Calculated properties

Compound & Space group & System & Method & ΔE_f [eV] \\
\hline
BaNd2CoO5 & Immm, #71 & point defect V_O[0], O-rich & r2SCAN+U & 5.46 \\
Y5PdSe4 & C2/m & neutral Se vacancy, Se-rich & r²SCAN & 4.60 \\
AgCuHgGeS4 & I-4 & neutral S vacancy, S-rich & r²SCAN & 1.71 \\
olivine-type NaErGeO4 & - & point defect V_O[0], O-rich & HSE06 & 3.96 \\
Y3GaS2 & Cmcm, #63 & point defect V_Y[0], Y-rich & r2SCAN+rVV10 & 1.45 \\
K5AuAs2 & P63/mmc, #194 & point defect V_Au[0], Au-rich & r2SCAN+rVV10 & 1.78 \\
Ag5SbS4 & Cmc21 & neutral Ag vacancy, Ag-rich & r2SCAN+rVV10 & 0.48 \\
cubic lead titanium oxide & Pm-3m, #221 & point defect V_O[0], O-rich & r²SCAN & 4.31 \\
Cs2Bi4Se7 & P21/m, #11 & point defect V_Se[0], Se-rich & r²SCAN & 1.87 \\
K3Ag4Te4 & Pbam, #55 & point defect V_Te[0], Te-rich & r2SCAN+rVV10 & 1.12 \\
Ce3GeO8 & I-42m, #121 & point defect V_Ce[0], Ce-rich & r²SCAN & 14.41 \\
HgCd4Te5 & I-4 & neutral Cd vacancy, Cd-rich & r2SCAN+rVV10 & 2.59 \\
ZnInAsTe & R3m, #160 & point defect V_Zn[0], Zn-rich & r2SCAN+rVV10 & 2.45 \\
UMoO5 & Pcca, #54 & point defect V_O[0], O-rich & r2SCAN+U & 2.82 \\
Ba3InN & P4/mbm & neutral N vacancy, N-rich & r²SCAN & -0.71 \\
stannite Cu2HgGeTe4 & - & point defect V_Cu[0], Cu-rich & r²SCAN & 0.33 \\